According to GGA-PBEsol, cubic AgC$_{4}$InN$_{4}$ (P-43m) (at 1.5 GPa) has a total (electronic + ionic) dielectric constant of 3.2.
At the r²SCAN level, CuBTeSe (Cc) shows a total (electronic + ionic) dielectric constant of 10.9.